DFT results

Within RPBE, a (11-2)-oriented Pd13Ge2 surface [P-1] is found to have a work function of 4.8 eV.
A neutral nitrogen vacancy (V_{N}) in ZnTm3N [Pnma] (N-rich growth conditions) was studied in r²SCAN, where its formation energy equals 4.8 eV.
AlZr3C2 MAX phase was studied in GGA-PBEsol, where its shear modulus equals 110 GPa and its Young's modulus equals 267 GPa.
Within GGA-PBEsol, the (12-32) surface of W7Mo [R-3m] is found to have a surface energy of 3.7 J/m².
Within r²SCAN, a (01-12)-oriented ordered CuGa0.125Al0.875O2 surface [R-3m] is found to have a surface energy of 1.1 J/m².
Copper in an interstitial position (Cu_{i}) in Al2YN3 [Cmc21] was studied in the study of a defect (r2SCAN, against HSE06's band edges), where its defect's formation energy in mid-gap, under the growth that favours it equals 3.17 eV and its interstitial's formation energy in mid-gap, from its element equals 3.17 eV.
GeSeS [I212121] was studied in the study of doping limits (r2SCAN, against HSE06's band edges), where its p-type doping limit above the valence-band top equals 0.16 eV and its n-type doping limit below the conduction-band bottom equals 0.24 eV.
Within HSE, BiHoSe3 [Pnma] (remark: 4f levels left out) is found to have a calculated band gap of 1.9 eV.
Within r2SCAN+rVV10, SrGa2 [P6/mmm] is found to have a calculated band gap of 0.0 eV.
Within r²SCAN, ordered CuAlTe1.5Se0.5 [C2] is found to have a density of 5.16 g/cm³, an energy above competing phases of 14 meV/atom and a cohesive energy of 3.53 eV/atom.
Within GGA-PBEsol, a (331)-oriented ReW3 surface [Fm-3m] is found to have a work function of 4.6 eV.
CoCu2O3 [Pmmn] was studied in r2SCAN+U, where its density equals 6.42 g/cm³ and its energy above competing phases equals 46 meV/atom.